Simulation summary

pre-reaction complex of the gas-phase protolysis TiBr4 + CH3CH2OH → Ti(CH3CH2O)Br3 + HBr, multiplicity = 1
functional: ωB97X-D3(BJ)
H–Br distance (bond formed in the reaction): 2.63 Å
Mayer bond order of the H–Br bond formed in the reaction: 0.03

pre-reaction complex of the gas-phase protolysis BBr3 + H2O2 → BBr2OOH + HBr, multiplicity = 1
functional: ωB97X-D3(BJ)
H–Br distance (bond formed in the reaction): 2.32 Å
Mayer bond order of the H–Br bond formed in the reaction: 0.10